Relaxed structures from a DFT study of interstitial N at the coherent twin boundary on (112) in Nb (Im-3m)

They can include metastable forms and reference structures, such as a clean host or a free molecule. Learned potentials proposed many of the starting structures, and made any amorphous part.

A guest at one site (NNb156), relaxed in r2SCAN with the slip held:
157
Lattice="0 -9.3442 0 8.5832 4.6721 0 0 0 35.1298" pbc="T T T"
Nb 0.539 -7.041 0.635
Nb 0.557 -2.354 0.64
Nb 3.418 -2.372 0.642
Nb 6.264 -2.377 0.649
Nb 3.395 -7.042 0.654
Nb 6.259 2.313 0.662
Nb 2.405 -4.668 1.982
Nb 5.259 -4.674 2.009
Nb 8.131 -4.657 1.978
Nb 2.409 0.009 1.982
Nb 5.259 0.001 2.001
Nb 8.121 0.016 1.966
Nb 1.38 -6.962 3.334
Nb 1.398 -2.256 3.304
Nb 4.268 -2.308 3.342
Nb 7.11 -2.308 3.339
Nb 7.077 2.411 3.319
Nb 4.209 -6.954 3.369
Nb 0.332 -4.559 4.563
Nb 3.207 -4.573 4.697
Nb 6.077 -4.605 4.741
Nb 0.402 0.13 4.686
Nb 3.267 0.098 4.687
Nb 6.088 0.099 4.674
Nb 5.09 -2.252 6.033
Nb 7.916 -2.228 6.013
Nb 2.26 -2.142 5.97
Nb 7.889 2.537 5.969
Nb 5.049 2.458 6.079
Nb 2.199 -6.833 6.161
Nb 0.972 -4.252 7.169
Nb 3.946 -4.613 7.441
Nb 6.962 -4.55 7.402
Nb 1.268 0.119 7.369
Nb 4.132 0.093 7.373
Nb 6.873 0.099 7.351
N 1.981 -5.688 8.127
Nb 0.354 -6.923 8.686
Nb 6.052 -2.287 8.726
Nb 3.246 -2.232 8.744
Nb 0.415 -2.177 8.779
Nb 6.197 2.427 8.782
Nb 3.382 -7.058 8.937
Nb 1.894 -4.636 10.03
Nb 4.789 -4.621 10.142
Nb 7.633 -4.589 10.143
Nb 1.908 0.078 10.144
Nb 7.624 0.076 10.129
Nb 4.813 0.019 10.165
Nb 2.786 -2.281 11.52
Nb 5.65 -2.274 11.53
Nb 8.508 -2.259 11.496
Nb 5.66 2.384 11.54
Nb 8.523 2.392 11.538
Nb 2.795 -6.945 11.588
Nb 0.882 -4.614 12.828
Nb 3.743 -4.613 12.833
Nb 0.882 0.06 12.842
Nb 6.597 -4.608 12.852
Nb 3.757 0.038 12.868
Nb 6.614 0.056 12.86
Nb 1.877 -6.963 14.189
Nb 1.868 -2.293 14.187
Nb 4.728 -2.289 14.193
Nb 7.592 -2.286 14.184
Nb 4.747 2.385 14.201
Nb 7.6 2.387 14.191
Nb 2.849 -4.637 15.532
Nb 5.717 -4.627 15.548
Nb 8.576 -4.631 15.535
Nb 2.856 0.032 15.542
Nb 8.574 0.035 15.536
Nb 5.719 0.034 15.556
Nb 0.963 -6.986 16.889
Nb 3.827 -6.985 16.894
Nb 0.961 -2.318 16.893
Nb 3.82 -2.318 16.892
Nb 6.687 -2.314 16.896
Nb 6.687 2.36 16.897
Nb 1.927 -4.671 18.233
Nb 4.788 -4.668 18.238
Nb 7.653 -4.666 18.238
Nb 1.929 0.003 18.233
Nb 4.79 0.002 18.243
Nb 7.651 0.002 18.239
Nb 0.036 -7.025 19.581
Nb 2.895 -7.023 19.575
Nb 0.033 -2.352 19.58
Nb 2.894 -2.353 19.578
Nb 5.757 -2.353 19.581
Nb 5.756 2.322 19.581
Nb 1.006 -4.704 20.932
Nb 3.866 -4.704 20.932
Nb 6.729 -4.704 20.934
Nb 1.006 -0.033 20.929
Nb 3.867 -0.033 20.931
Nb 6.729 -0.033 20.935
Nb 1.983 -7.052 22.281
Nb 1.983 -2.381 22.281
Nb 4.844 -2.381 22.283
Nb 7.707 -2.381 22.286
Nb 4.844 2.293 22.282
Nb 7.705 2.292 22.284
Nb 0.111 -4.726 23.626
Nb 2.971 -4.725 23.625
Nb 5.833 -4.725 23.627
Nb 0.111 -0.054 23.625
Nb 2.972 -0.054 23.623
Nb 5.832 -0.054 23.625
Nb 1.067 -7.072 24.943
Nb 3.926 -7.071 24.941
Nb 1.065 -2.398 24.942
Nb 3.926 -2.399 24.942
Nb 6.789 -2.399 24.943
Nb 6.788 2.273 24.944
Nb 1.933 -4.745 26.328
Nb 4.796 -4.745 26.33
Nb 7.658 -4.745 26.33
Nb 1.936 -0.074 26.328
Nb 4.796 -0.074 26.328
Nb 7.655 -0.072 26.33
Nb 0.552 -7.089 27.694
Nb 3.413 -7.091 27.691
Nb 0.551 -2.418 27.694
Nb 3.413 -2.418 27.693
Nb 6.274 -2.417 27.695
Nb 6.272 2.254 27.697
Nb 2.573 -4.764 29.065
Nb 5.433 -4.763 29.066
Nb 8.294 -4.762 29.067
Nb 2.573 -0.091 29.067
Nb 5.434 -0.091 29.069
Nb 8.293 -0.09 29.068
Nb 1.623 -7.103 30.389
Nb 1.624 -2.431 30.391
Nb 4.485 -2.431 30.394
Nb 7.345 -2.429 30.394
Nb 4.486 2.239 30.394
Nb 7.346 2.24 30.398
Nb 0.639 -4.763 31.733
Nb 3.501 -4.767 31.734
Nb 6.357 -4.765 31.735
Nb 0.635 -0.091 31.731
Nb 3.5 -0.091 31.737
Nb 6.36 -0.09 31.739
Nb 2.522 -7.089 33.079
Nb 2.526 -2.418 33.081
Nb 5.383 -2.416 33.088
Nb 8.241 -2.414 33.086
Nb 5.384 2.252 33.098
Nb 8.247 2.256 33.089
Nb 1.538 -4.734 34.431
Nb 4.393 -4.74 34.441
Nb 7.248 -4.731 34.433
Nb 1.534 -0.058 34.424
Nb 4.393 -0.062 34.445
Nb 7.253 -0.056 34.441

A guest at one site (NNb156), relaxed in r2SCAN with the slip held:
157
Lattice="0 -9.3442 0 8.5832 4.6721 0 0 0 35.1298" pbc="T T T"
Nb 0.519 -6.966 0.642
Nb 3.381 -6.966 0.631
Nb 0.517 -2.285 0.636
Nb 3.38 -2.283 0.632
Nb 6.242 -2.285 0.632
Nb 6.239 2.387 0.626
Nb 2.411 -4.693 1.975
Nb 5.28 -4.688 1.961
Nb 8.129 -4.694 1.984
Nb 2.404 -0.027 1.982
Nb 5.256 -0.018 1.979
Nb 8.118 -0.017 1.987
Nb 1.416 -7.107 3.33
Nb 1.416 -2.427 3.329
Nb 4.281 -2.42 3.324
Nb 7.147 -2.423 3.334
Nb 4.285 2.242 3.318
Nb 7.151 2.251 3.328
Nb 0.406 -4.819 4.64
Nb 3.285 -4.828 4.618
Nb 6.175 -4.818 4.655
Nb 0.438 -0.161 4.708
Nb 3.281 -0.164 4.693
Nb 6.139 -0.147 4.693
Nb 2.275 -7.24 5.987
Nb 2.272 -2.571 6.026
Nb 5.161 -2.531 6.012
Nb 8.008 -2.521 6.041
Nb 5.172 2.106 6.003
Nb 8.017 2.115 6.043
Nb 4.287 -4.949 7.172
Nb 1.326 -4.948 7.359
Nb 7.084 -4.919 7.353
Nb 1.319 -0.263 7.384
Nb 4.167 -0.289 7.36
Nb 6.997 -0.247 7.386
Nb 3.218 -7.265 8.729
Nb 3.223 -2.787 8.743
Nb 6.116 -2.629 8.742
Nb 6.131 2.071 8.742
Nb 0.347 -7.288 8.766
N 2.844 -5.204 8.768
Nb 0.38 -2.629 8.772
Nb 4.674 -4.965 10.105
Nb 7.613 -4.93 10.119
Nb 1.88 -0.299 10.122
Nb 4.696 -0.297 10.094
Nb 7.471 -0.257 10.166
Nb 1.675 -4.958 10.388
Nb 2.706 -2.575 11.547
Nb 5.564 -2.597 11.505
Nb 8.424 -2.575 11.546
Nb 5.567 2.134 11.499
Nb 8.43 2.124 11.538
Nb 2.712 -7.281 11.57
Nb 3.703 -4.857 12.85
Nb 6.565 -4.845 12.823
Nb 3.703 -0.192 12.843
Nb 6.526 -0.173 12.839
Nb 0.845 -0.19 12.862
Nb 0.788 -4.849 12.96
Nb 1.851 -7.162 14.228
Nb 1.847 -2.461 14.222
Nb 4.705 -2.474 14.186
Nb 7.558 -2.49 14.187
Nb 4.707 2.215 14.183
Nb 7.558 2.233 14.189
Nb 5.703 -4.75 15.538
Nb 5.701 -0.077 15.516
Nb 8.563 -0.081 15.546
Nb 2.851 -4.754 15.563
Nb 2.85 -0.086 15.551
Nb 8.563 4.587 15.562
Nb 0.986 -7.041 16.896
Nb 3.844 -7.034 16.899
Nb 0.982 -2.359 16.905
Nb 3.845 -2.355 16.901
Nb 6.7 -2.359 16.88
Nb 6.696 2.317 16.885
Nb 1.963 -4.637 18.242
Nb 4.821 -4.63 18.239
Nb 7.679 -4.635 18.239
Nb 1.963 0.035 18.245
Nb 4.826 0.039 18.227
Nb 7.68 0.038 18.227
Nb 0.076 -6.919 19.572
Nb 2.939 -6.92 19.582
Nb 0.075 -2.247 19.577
Nb 2.941 -2.243 19.584
Nb 5.801 -2.241 19.569
Nb 5.799 2.426 19.571
Nb 1.055 -4.545 20.923
Nb 3.919 -4.543 20.929
Nb 6.778 -4.542 20.924
Nb 1.055 0.128 20.931
Nb 3.919 0.129 20.931
Nb 6.778 0.127 20.92
Nb 2.029 -6.856 22.279
Nb 2.03 -2.184 22.281
Nb 4.893 -2.182 22.278
Nb 7.751 -2.183 22.275
Nb 4.892 2.488 22.277
Nb 7.752 2.486 22.274
Nb 0.154 -9.177 23.617
Nb 0.156 -4.505 23.617
Nb 3.017 -4.505 23.618
Nb 5.877 -4.504 23.619
Nb 3.016 0.168 23.62
Nb 5.877 0.168 23.617
Nb 1.105 -6.831 24.94
Nb 3.967 -6.831 24.941
Nb 1.106 -2.16 24.941
Nb 3.967 -2.159 24.942
Nb 6.827 -2.157 24.939
Nb 6.828 2.512 24.939
Nb 1.954 -4.489 26.319
Nb 4.816 -4.489 26.321
Nb 7.675 -4.488 26.317
Nb 1.953 0.184 26.318
Nb 4.816 0.185 26.32
Nb 7.677 0.184 26.317
Nb 0.513 -6.819 27.68
Nb 3.374 -6.82 27.681
Nb 0.513 -2.148 27.68
Nb 3.374 -2.148 27.68
Nb 6.234 -2.147 27.679
Nb 6.235 2.524 27.681
Nb 2.521 -4.481 29.063
Nb 5.383 -4.48 29.063
Nb 8.244 -4.48 29.06
Nb 2.523 0.192 29.062
Nb 5.383 0.191 29.064
Nb 8.243 0.191 29.062
Nb 1.568 -6.82 30.385
Nb 4.43 -6.82 30.384
Nb 1.57 -2.148 30.382
Nb 4.431 -2.147 30.381
Nb 7.292 -2.147 30.382
Nb 7.292 2.523 30.381
Nb 0.582 -4.497 31.725
Nb 3.443 -4.496 31.725
Nb 6.305 -4.495 31.72
Nb 0.58 0.176 31.721
Nb 3.442 0.175 31.721
Nb 6.306 0.176 31.724
Nb 2.467 -6.859 33.078
Nb 2.468 -2.184 33.073
Nb 5.33 -2.183 33.071
Nb 8.193 -2.184 33.077
Nb 5.329 2.486 33.07
Nb 8.192 2.486 33.072
Nb 1.492 -4.564 34.428
Nb 4.354 -4.561 34.424
Nb 7.215 -4.561 34.417
Nb 1.489 0.107 34.423
Nb 4.353 0.108 34.422
Nb 7.217 0.109 34.432

A guest at one site (NNb156), relaxed in r2SCAN with the slip held:
157
Lattice="0 -9.3442 0 8.5832 4.6721 0 0 0 35.1298" pbc="T T T"
Nb 0.461 -7.022 0.622
Nb 3.319 -7.024 0.632
Nb 3.335 -2.352 0.626
Nb 0.469 -2.34 0.632
Nb 6.188 -2.349 0.621
Nb 6.178 2.329 0.632
Nb 2.414 -4.667 1.964
Nb 5.271 -4.668 1.984
Nb 8.131 -4.655 1.97
Nb 2.406 0.003 1.972
Nb 5.269 -0.001 1.979
Nb 8.136 0.015 1.969
Nb 1.503 -6.983 3.332
Nb 1.481 -2.293 3.315
Nb 4.364 -2.317 3.323
Nb 7.23 -2.315 3.325
Nb 7.177 2.376 3.306
Nb 4.332 -6.984 3.35
Nb 0.563 -4.61 4.62
Nb 3.452 -4.607 4.672
Nb 6.302 -4.619 4.714
Nb 3.447 0.025 4.674
Nb 6.308 0.034 4.676
Nb 0.581 0.08 4.68
Nb 5.388 -2.282 6.01
Nb 8.267 -2.276 6.028
Nb 2.498 -2.241 5.992
Nb 5.398 2.367 6.046
Nb 8.177 2.418 6
Nb 2.587 -6.911 6.134
Nb 1.464 -4.441 7.238
Nb 4.484 -0.052 7.344
Nb 4.436 -4.633 7.399
Nb 7.353 -4.611 7.385
Nb 1.603 0.02 7.359
Nb 7.283 -0.004 7.356
N 2.848 -5.815 8.078
Nb 0.942 -6.976 8.695
Nb 6.522 -2.356 8.733
Nb 3.628 -2.325 8.747
Nb 0.786 -2.312 8.772
Nb 6.632 2.315 8.792
Nb 3.919 2.093 8.964
Nb 2.337 -4.743 10.023
Nb 7.962 -4.652 10.13
Nb 2.197 -0.033 10.132
Nb 8.019 -0.037 10.116
Nb 5.196 -4.7 10.153
Nb 5.146 -0.126 10.181
Nb 0.189 -7.006 11.469
Nb 0.183 -2.355 11.525
Nb 3.019 -2.362 11.506
Nb 5.896 -2.347 11.523
Nb 5.934 2.284 11.544
Nb 3.066 -7.056 11.562
Nb 1.106 -4.69 12.818
Nb 3.944 -4.685 12.837
Nb 1.065 0.004 12.828
Nb 6.79 -4.658 12.857
Nb 3.943 -0.031 12.86
Nb 6.83 -0.01 12.858
Nb 2.022 -7.013 14.188
Nb 2.005 -2.342 14.181
Nb 4.865 -2.328 14.191
Nb 7.739 -2.321 14.186
Nb 4.885 2.335 14.209
Nb 7.739 2.339 14.193
Nb 0.063 -4.664 15.543
Nb 2.917 -4.665 15.537
Nb 0.056 0.018 15.53
Nb 2.921 0.003 15.537
Nb 5.778 -4.648 15.555
Nb 5.787 0.009 15.561
Nb 0.973 -6.995 16.891
Nb 3.839 -6.992 16.895
Nb 0.975 -2.322 16.889
Nb 3.833 -2.32 16.893
Nb 6.696 -2.316 16.903
Nb 6.701 2.358 16.899
Nb 1.889 -4.655 18.237
Nb 4.751 -4.651 18.242
Nb 7.615 -4.65 18.24
Nb 1.891 0.017 18.231
Nb 4.752 0.02 18.247
Nb 7.614 0.019 18.247
Nb 2.808 -6.99 19.577
Nb 2.807 -2.32 19.58
Nb 5.67 -2.318 19.586
Nb 8.532 -2.32 19.586
Nb 5.671 2.357 19.584
Nb 8.531 2.354 19.582
Nb 0.881 -4.659 20.933
Nb 3.742 -4.659 20.933
Nb 6.604 -4.658 20.937
Nb 0.881 0.012 20.93
Nb 3.74 0.013 20.932
Nb 6.603 0.014 20.939
Nb 1.821 -6.999 22.282
Nb 1.82 -2.329 22.282
Nb 4.682 -2.328 22.284
Nb 7.544 -2.328 22.288
Nb 4.682 2.345 22.283
Nb 7.543 2.345 22.286
Nb 2.785 -4.668 23.622
Nb 5.646 -4.668 23.624
Nb 8.507 -4.669 23.624
Nb 2.784 0.003 23.62
Nb 5.645 0.003 23.623
Nb 8.507 0.004 23.624
Nb 0.863 -7.011 24.944
Nb 3.722 -7.011 24.941
Nb 0.861 -2.339 24.943
Nb 3.722 -2.339 24.942
Nb 6.585 -2.338 24.944
Nb 6.584 2.334 24.945
Nb 1.698 -4.683 26.319
Nb 4.559 -4.682 26.32
Nb 7.422 -4.682 26.321
Nb 1.699 -0.011 26.319
Nb 4.559 -0.011 26.319
Nb 7.421 -0.01 26.321
Nb 0.269 -7.025 27.678
Nb 3.13 -7.026 27.674
Nb 0.267 -2.353 27.678
Nb 3.129 -2.353 27.677
Nb 5.991 -2.353 27.678
Nb 5.989 2.319 27.679
Nb 2.293 -4.699 29.053
Nb 5.154 -4.698 29.054
Nb 8.015 -4.697 29.054
Nb 2.293 -0.025 29.053
Nb 5.154 -0.026 29.056
Nb 8.014 -0.025 29.055
Nb 1.354 -7.039 30.374
Nb 4.216 -7.04 30.375
Nb 1.353 -2.367 30.374
Nb 4.214 -2.366 30.373
Nb 7.075 -2.366 30.375
Nb 7.077 2.306 30.378
Nb 0.391 -4.704 31.713
Nb 3.251 -4.707 31.711
Nb 6.113 -4.706 31.714
Nb 0.391 -0.032 31.712
Nb 3.252 -0.031 31.715
Nb 6.113 -0.03 31.717
Nb 2.312 -7.04 33.06
Nb 2.315 -2.368 33.063
Nb 5.173 -2.366 33.059
Nb 8.032 -2.366 33.06
Nb 5.175 2.305 33.07
Nb 8.039 2.305 33.068
Nb 1.382 -4.697 34.41
Nb 4.238 -4.701 34.414
Nb 7.1 -4.695 34.415
Nb 1.38 -0.023 34.41
Nb 4.24 -0.026 34.42
Nb 7.104 -0.02 34.422

A guest at one site (NNb156), relaxed in r2SCAN with the slip held:
157
Lattice="0 -9.3442 0 8.5832 4.6721 0 0 0 35.1298" pbc="T T T"
Nb 0.487 -7.001 0.631
Nb 0.507 -2.293 0.607
Nb 3.372 -2.347 0.632
Nb 6.212 -2.339 0.634
Nb 6.185 2.379 0.619
Nb 3.321 -6.996 0.667
Nb 8.03 0.074 1.867
Nb 2.328 -4.618 1.974
Nb 5.211 -4.635 2.02
Nb 8.114 -4.575 1.98
Nb 2.382 0.04 1.979
Nb 5.207 0.056 1.967
Nb 4.235 -2.305 3.339
Nb 7.056 -2.267 3.317
Nb 1.394 -2.188 3.277
Nb 7.029 2.516 3.272
Nb 4.184 -6.932 3.36
Nb 1.325 -6.876 3.458
Nb 0.086 -4.279 4.491
Nb 3.101 -4.669 4.743
Nb 6.105 -4.579 4.724
Nb 3.289 0.013 4.698
Nb 0.406 0.077 4.704
Nb 6.009 0.075 4.68
N 1.074 -5.734 5.389
Nb 5.101 -2.351 6.041
Nb 8.02 -2.254 6.029
Nb 2.264 -2.288 6.055
Nb 5.161 2.396 6.061
Nb 7.949 2.484 6.082
Nb 2.424 -7.146 6.192
Nb 1.285 -4.672 7.304
Nb 4.168 -4.663 7.402
Nb 7.053 -4.642 7.406
Nb 1.35 -0.012 7.43
Nb 4.241 -0.033 7.415
Nb 7.035 0.05 7.396
Nb 6.231 -2.344 8.738
Nb 0.507 -6.986 8.789
Nb 3.38 -7.007 8.844
Nb 3.356 -2.358 8.788
Nb 0.505 -2.295 8.799
Nb 6.23 2.354 8.789
Nb 4.816 -4.653 10.147
Nb 1.93 -4.646 10.146
Nb 7.682 0.02 10.137
Nb 7.692 -4.647 10.154
Nb 1.985 0.008 10.169
Nb 4.844 -0.006 10.159
Nb 2.81 -6.971 11.54
Nb 2.81 -2.323 11.542
Nb 5.669 -2.319 11.529
Nb 8.532 -2.314 11.532
Nb 5.674 2.362 11.532
Nb 8.532 2.357 11.542
Nb 0.89 -4.648 12.85
Nb 3.764 -4.643 12.854
Nb 6.627 -4.643 12.851
Nb 0.908 0.023 12.859
Nb 3.769 0.02 12.861
Nb 6.617 0.02 12.854
Nb 1.89 -6.983 14.195
Nb 1.884 -2.315 14.202
Nb 4.746 -2.316 14.2
Nb 7.608 -2.315 14.193
Nb 4.75 2.363 14.196
Nb 7.605 2.359 14.195
Nb 2.853 -4.651 15.55
Nb 5.716 -4.65 15.546
Nb 8.578 -4.649 15.545
Nb 5.714 0.018 15.549
Nb 8.573 0.019 15.544
Nb 2.856 0.022 15.552
Nb 0.961 -6.989 16.898
Nb 3.822 -6.989 16.898
Nb 0.959 -2.319 16.899
Nb 3.821 -2.32 16.902
Nb 6.684 -2.32 16.9
Nb 6.682 2.353 16.898
Nb 1.922 -4.661 18.241
Nb 4.783 -4.662 18.241
Nb 7.644 -4.662 18.239
Nb 1.921 0.011 18.241
Nb 4.783 0.011 18.242
Nb 7.643 0.01 18.239
Nb 0.022 -7.007 19.582
Nb 2.883 -7.007 19.583
Nb 0.021 -2.336 19.582
Nb 2.884 -2.336 19.584
Nb 5.746 -2.336 19.583
Nb 5.743 2.337 19.583
Nb 0.993 -4.681 20.935
Nb 3.854 -4.681 20.936
Nb 6.715 -4.682 20.935
Nb 0.993 -0.009 20.934
Nb 3.854 -0.01 20.936
Nb 6.715 -0.009 20.934
Nb 1.969 -7.025 22.285
Nb 1.97 -2.353 22.283
Nb 4.831 -2.354 22.284
Nb 7.692 -2.354 22.284
Nb 4.83 2.319 22.285
Nb 7.691 2.318 22.283
Nb 0.095 -4.696 23.624
Nb 2.956 -4.697 23.625
Nb 5.817 -4.697 23.626
Nb 0.095 -0.026 23.624
Nb 2.957 -0.025 23.625
Nb 5.818 -0.025 23.625
Nb 1.051 -7.043 24.939
Nb 3.912 -7.043 24.941
Nb 1.05 -2.37 24.941
Nb 3.911 -2.371 24.943
Nb 6.773 -2.371 24.941
Nb 6.773 2.301 24.942
Nb 1.92 -4.719 26.326
Nb 4.783 -4.719 26.328
Nb 7.643 -4.719 26.327
Nb 1.922 -0.047 26.327
Nb 4.784 -0.047 26.329
Nb 7.643 -0.047 26.327
Nb 0.542 -7.065 27.686
Nb 3.403 -7.067 27.69
Nb 0.542 -2.395 27.69
Nb 3.403 -2.394 27.691
Nb 6.264 -2.392 27.691
Nb 6.264 2.278 27.694
Nb 2.561 -4.745 29.061
Nb 5.42 -4.741 29.061
Nb 8.281 -4.74 29.057
Nb 2.56 -0.068 29.063
Nb 5.421 -0.065 29.066
Nb 8.283 -0.068 29.061
Nb 1.606 -7.081 30.38
Nb 1.61 -2.41 30.382
Nb 4.468 -2.407 30.386
Nb 7.326 -2.405 30.385
Nb 4.468 2.263 30.395
Nb 7.331 2.266 30.389
Nb 0.618 -4.74 31.723
Nb 3.475 -4.745 31.727
Nb 6.331 -4.734 31.721
Nb 0.613 -0.063 31.715
Nb 3.475 -0.065 31.731
Nb 6.336 -0.06 31.73
Nb 2.485 -7.064 33.084
Nb 2.503 -2.393 33.068
Nb 5.35 -2.392 33.074
Nb 8.207 -2.388 33.067
Nb 5.351 2.294 33.088
Nb 8.226 2.297 33.071
Nb 1.496 -4.706 34.421
Nb 4.347 -4.704 34.442
Nb 7.218 -4.686 34.415
Nb 1.496 -0.025 34.416
Nb 4.343 -0.028 34.435
Nb 7.207 -0.013 34.411

A guest at one site (NNb156), relaxed in r2SCAN with the slip held:
157
Lattice="0 -9.3442 0 8.5832 4.6721 0 0 0 35.1298" pbc="T T T"
Nb 0.485 -7.001 0.648
Nb 3.346 -7.001 0.648
Nb 0.486 -2.328 0.648
Nb 3.347 -2.329 0.647
Nb 6.208 -2.329 0.649
Nb 6.208 2.343 0.649
Nb 2.404 -4.659 1.99
Nb 5.265 -4.659 1.992
Nb 8.126 -4.659 1.992
Nb 2.404 0.012 1.991
Nb 5.265 0.013 1.992
Nb 8.126 0.014 1.992
Nb 1.455 -6.991 3.342
Nb 4.316 -6.992 3.342
Nb 1.456 -2.32 3.341
Nb 4.316 -2.32 3.343
Nb 7.177 -2.32 3.343
Nb 7.177 2.353 3.343
Nb 0.51 -4.653 4.693
Nb 3.371 -4.654 4.693
Nb 6.232 -4.654 4.695
Nb 0.511 0.018 4.694
Nb 3.371 0.017 4.693
Nb 6.232 0.018 4.694
Nb 2.404 -6.989 6.034
Nb 2.404 -2.317 6.036
Nb 5.266 -2.319 6.037
Nb 8.127 -2.317 6.035
Nb 5.265 2.355 6.035
Nb 8.124 2.355 6.035
Nb 1.47 -4.653 7.36
Nb 4.331 -4.652 7.362
Nb 7.192 -4.652 7.363
Nb 1.47 0.018 7.36
Nb 4.33 0.015 7.36
Nb 7.191 0.016 7.361
Nb 0.648 -6.992 8.731
Nb 3.508 -6.99 8.732
Nb 0.64 -2.321 8.73
Nb 3.501 -2.32 8.735
Nb 6.367 -2.32 8.739
Nb 6.366 2.353 8.732
Nb 2.115 -4.658 10.091
Nb 4.976 -4.653 10.098
Nb 7.839 -4.659 10.098
Nb 2.115 0.015 10.09
Nb 4.978 0.016 10.093
Nb 7.841 0.01 10.093
Nb 0.096 -6.996 11.483
Nb 2.956 -6.99 11.478
Nb 0.092 -2.324 11.476
Nb 2.954 -2.314 11.486
Nb 5.818 -2.317 11.481
Nb 5.817 2.354 11.471
Nb 1.025 -4.652 12.792
Nb 6.76 -4.656 12.801
Nb 3.891 -4.641 12.798
Nb 1.038 0.023 12.795
Nb 3.894 0.037 12.793
Nb 6.75 0.024 12.802
Nb 1.972 -6.97 14.148
Nb 2 -2.285 14.134
Nb 4.881 -2.284 14.127
Nb 4.839 2.375 14.139
Nb 7.707 2.361 14.132
Nb 7.725 -2.302 14.161
Nb 2.932 -4.604 15.441
Nb 0.041 -4.604 15.488
Nb 5.782 -4.632 15.49
Nb 0.063 0.026 15.493
Nb 2.911 0.098 15.494
Nb 5.765 0.067 15.526
Nb 0.998 -2.225 16.823
Nb 3.89 -2.225 16.835
Nb 6.682 2.398 16.839
Nb 3.797 -6.924 16.857
Nb 6.675 -2.311 16.856
Nb 0.906 -6.893 16.968
Nb 2.047 -4.408 18.079
Nb 4.792 -4.662 18.212
Nb 7.579 -4.741 18.201
Nb 7.598 0.033 18.229
Nb 1.888 0.05 18.228
Nb 4.703 0.097 18.238
N 0.65 -5.745 18.885
Nb 2.657 -6.924 19.535
Nb 5.588 -2.353 19.593
Nb 2.866 -2.277 19.59
Nb 5.664 2.304 19.558
Nb 8.555 2.347 19.574
Nb 8.262 -2.613 19.741
Nb 0.883 -4.727 20.83
Nb 3.744 -4.709 20.929
Nb 3.777 -0.002 20.945
Nb 6.591 -4.804 20.981
Nb 0.929 -0.096 20.989
Nb 6.606 -0.03 20.957
Nb 1.849 -7.059 22.294
Nb 1.903 -2.37 22.309
Nb 4.737 -2.403 22.31
Nb 7.623 2.248 22.302
Nb 4.725 2.289 22.266
Nb 7.558 -2.411 22.378
Nb 5.706 -4.761 23.65
Nb 0.01 -4.718 23.642
Nb 2.848 -4.729 23.619
Nb 2.885 -0.04 23.643
Nb 5.732 -0.044 23.636
Nb 0.015 -0.08 23.655
Nb 3.831 -7.06 24.943
Nb 0.978 -7.057 24.958
Nb 0.983 -2.384 24.968
Nb 3.837 -2.389 24.955
Nb 6.699 -2.399 24.963
Nb 6.703 2.274 24.969
Nb 1.838 -4.716 26.328
Nb 4.703 -4.726 26.33
Nb 7.572 -4.726 26.337
Nb 1.844 -0.042 26.342
Nb 4.696 -0.042 26.336
Nb 7.56 -0.041 26.339
Nb 0.4 -7.043 27.697
Nb 3.258 -7.043 27.698
Nb 0.39 -2.377 27.7
Nb 3.257 -2.377 27.685
Nb 6.123 -2.374 27.69
Nb 6.111 2.298 27.703
Nb 2.402 -4.702 29.074
Nb 5.264 -4.696 29.074
Nb 8.125 -4.698 29.078
Nb 2.405 -0.029 29.075
Nb 5.264 -0.03 29.075
Nb 8.122 -0.029 29.079
Nb 1.457 -7.028 30.397
Nb 1.456 -2.357 30.394
Nb 4.317 -2.357 30.389
Nb 7.178 -2.356 30.394
Nb 4.318 2.317 30.398
Nb 7.178 2.317 30.4
Nb 0.481 -4.685 31.735
Nb 3.342 -4.686 31.733
Nb 6.202 -4.685 31.734
Nb 0.482 -0.013 31.734
Nb 3.343 -0.015 31.732
Nb 6.202 -0.014 31.735
Nb 2.381 -7.015 33.084
Nb 2.383 -2.344 33.082
Nb 5.243 -2.343 33.084
Nb 8.103 -2.343 33.086
Nb 5.243 2.329 33.086
Nb 8.105 2.329 33.086
Nb 1.428 -4.672 34.435
Nb 4.289 -4.672 34.436
Nb 7.149 -4.672 34.436
Nb 1.428 0 34.435
Nb 4.289 0 34.436
Nb 7.15 0 34.437
